gas-phase dissociative electron attachment e⁻ + GeHMeCl2 → GeHMeCl⁻ + Cl by PBE0-D3(BJ)//ωB97X-D3(BJ) (remark: not checked against measurements) -> thermochemical threshold energy at 0 K 2.11 eV